Simulation summary

Compound	Space group	Functional	Density of states at the Fermi level [states/eV per atom]
ordered Hf0.25Zr0.75N	P4/mmm	LDA	0.314